DFT results

According to SevenNet-l3i5 (machine-learned potential), CdZnSnGeO6 [R3] has an E_f of -1.5 eV/atom.

According to MACE-MPA-0 (machine-learned potential), LuGaO3 [R3c] has an E_f of -2.9 eV/atom.

According to WC, RuNiAgAl2 [I4mm, No. 107] (remark: doubtful: it includes the strain energy of another functional's geometry) has an E_f of -0.2 eV/atom.

At the SevenNet-0 (machine-learned potential) level, Cr2MoN3 [P-3m1, No. 164] shows an E_f of -0.4 eV/atom.

At the DFT-PBE level, MnFePtPd [Pmmm, No. 47] (remark: doubtful: it includes the strain energy of another functional's geometry) shows an E_f of -0.2 eV/atom.

According to DFT-PBEsol, Sc3InAl2N6 [P3m1, No. 156] has an E_f of -1.4 eV/atom.

At the PET-OMat-S (machine-learned potential) level, AgCuS (silver copper sulfide) [Cmcm, No. 63] shows an E_f of -0.1 eV/atom.

At the rVV10 level, ordered MoSe0.25Te1.75 [Pm, No. 6] shows an E_f of -0.2 eV/atom.

At the DFT-PBE level, CaH2 (calcium hydride) [P4_2/mnm, No. 136] shows an E_f of -0.4 eV/atom. Experiment gives CaH2 (Pnma) a formation enthalpy of -44.5 kcal/mol (298 K).

According to DFT-PBEsol, ZrGeSi2O8 [Cmm2, No. 35] has an E_f of -2.6 eV/atom.

According to DFT-PBE, ordered In0.25Al0.75Sb [R3m, No. 160] has an E_f of -0.2 eV/atom.

According to DFT-PBEsol, Ga2PAs [R-3m] has an E_f of -0.1 eV/atom.